{"formula": "trigonal NiFe2H", "sg": "P-3m1", "xc": "phonons alone in PBEsol, with the spins held in order, at 300 K", "phonon-limited resistivity at 300 K [μΩ cm]": 5.33, "phonon-limited mean free path of electrons at 300 K [nm]": 28.5}
{"formula": "beta-LuBO3", "xc": "r2SCAN", "electronic permittivity": 3.26, "lowest optical vibration at Γ [cm⁻¹]": 104, "highest vibration at Γ, with the longitudinal shift [cm⁻¹]": 1377}
{"formula": "rhombohedral Sn4CuPd2", "sg": "R-3m", "xc": "r2SCAN", "net moment [μB per atom]": 0.00}
{"formula": "orthorhombic SnCa2S4", "sg": "Pnma", "case": "temperature: 300", "xc": "Boltzmann equation in PET-MAD, on a structure that the potential relaxed and DFT didn't", "share of the lattice thermal conductivity that is tunnelling between modes at 300 K by the Boltzmann equation in a learned potential [%]": 6.85, "share of the heat-carrying phonons' scattering that is by four-phonon collisions at 300 K by the Boltzmann equation in a learned potential [%]": 8.3, "free path beyond which half of the heat is carried at 300 K by the Boltzmann equation in a learned potential [nm]": 50.6, "lattice thermal conductivity along a at 300 K by the Boltzmann equation in a learned potential [W/(m K)]": 2.47, "lattice thermal conductivity along b at 300 K by the Boltzmann equation in a learned potential [W/(m K)]": 3.54, "lattice thermal conductivity along c at 300 K by the Boltzmann equation in a learned potential [W/(m K)]": 4.07}
{"formula": "triclinic W3Mg3Si4O10S6F2", "sg": "P-1", "xc": "r2SCAN+rVV10", "shear modulus [GPa]": 39, "Young's modulus [GPa]": 99}
{"formula": "hexagonal Zn2Sc", "sg": "P63/mmc", "xc": "PBEsol", "volume [Å³ per atom]": 16.2}
{"formula": "Co3Sn4Ge3", "sg": "Im-3m", "xc": "r2SCAN", "remark": "the magnetic order is undecided", "net moment [μB per atom]": 0.00}
{"formula": "trigonal Zr4B2C2O", "sg": "P-3m1", "xc": "PBEsol", "energy of formation [eV per atom]": -1.41}
{"formula": "rutile ZnF2", "sg": "P42/mnm", "case": "temperature: 300", "xc": "derived from AMSET without the carriers' screening of phonons (r2SCAN's bands fitted to HSE06's, with spin-orbit coupling), and from the phonons' Boltzmann equation (r2SCAN)", "peak figure of merit with holes at 900 K for the lattice scaled from 300 K": 0.18}
{"formula": "monoclinic VOF4", "sg": "P21/m", "xc": "r2SCAN+U+rVV10", "shear modulus [GPa]": 9, "Young's modulus [GPa]": 24}
{"formula": "monoclinic Ir3HoO6", "sg": "C2/m", "xc": "r2SCAN", "volume [Å³ per atom]": 12.5}
{"formula": "triclinic Al3GaO6", "sg": "P-1", "xc": "r2SCAN", "lattice thermal conductivity in its best direction at 300 K by the Boltzmann equation in r2SCAN [W/(m K)]": 24.51}
{"formula": "orthorhombic MoWY2B8", "sg": "Pmc21", "xc": "r2SCAN", "net moment [μB per atom]": 0.00}
{"formula": "tetragonal Al4Nb", "sg": "I4/m", "xc": "r2SCAN", "volume [Å³ per atom]": 16.0}
{"formula": "LiTiPdIn", "sg": "F-43m", "xc": "r2SCAN", "volume [Å³ per atom]": 15.9}
{"formula": "tetragonal Ga2ZnGeP4", "sg": "I-42m", "xc": "r2SCAN", "bulk modulus [GPa]": 86}